First-principles data

Q: What does HSE06 ΔSCF on r²SCAN+rVV10 geometries give for an S atom (in F3S; bonded to 3 F, and to O of the surface) of reacted SF4 (split into F3S (on O) and F (on Al)) on clean α-Al2O3(0001) slab (coverage 0.73 per nm²) (remark: not checked against measurements; other products may be lower; less sure, as electrons probably drifted into a level that the hole pulls down)?
A: The core-level S 2p3/2 binding-energy shift (relative to S bonded to 4 F in gaseous SF4) is -2.22 eV.

Task: estimate the PBEsol ΔSCF on r²SCAN+rVV10 geometries result for an S atom (in F4S, which has no bond to the surface; bonded to 4 F) of reacted SF6 (split into F4S (with no bond to the surface) and 2 × F (on Si)) on Si0.5Ge0.5(100), with OH on each dimer's Si and H on its Ge, on alternate sides of the row (coverage 0.82 per nm²) (remark: not checked against measurements; one random arrangement of the alloy; other products may be lower; less sure, as electrons probably drifted into a level that the hole pulls down; a charge-transfer final state, so the main line may lie higher).
Answer: core-level S 2p3/2 binding-energy shift (relative to S bonded to 6 F in gaseous SF6) -6.32 eV

Q: What does RPBE ΔSCF on r²SCAN+rVV10 geometries give for an S atom (bonded to 2 C, and to 2 Cu of the surface) of intact adsorbed Et2S on bare Cu(111) (coverage 1.14 per nm²) (remark: not checked against measurements)?
A: The core-level S 2p3/2 binding-energy shift (relative to S bonded to 2 C in gaseous Et2S, after adding the adsorbate-free surface's work function) is -0.13 eV.